Simulation summary

## gas-phase reaction Hf(NMe2)4(OMe2) → Hf(NMe2)4 + Me2O
PBE0-D3(BJ) results
reactant Hf-O distance to the leaving group: 2.504 Å
Wiberg-Mayer bond order to the leaving group (total): 0.18
relaxed force constant of the breaking bond: 35 N/m
q_Bader(leaving ligand) in the reactant: 0.00 e
unrelaxed electronic dissociation energy: 72 kJ mol⁻¹

## gas-phase reaction Hf(MeCp)2Me(OMe) → Hf(MeCp)2Me + OMe
PBE0-D3(BJ) results
reactant Hf-O distance to the leaving group: 1.934 Å
Wiberg-Mayer bond order to the leaving group (total): 0.99
relaxed force constant of the breaking bond: 313 N/m
q_Bader(leaving ligand) in the reactant: -0.66 e
unrelaxed electronic dissociation energy: 491 kJ mol⁻¹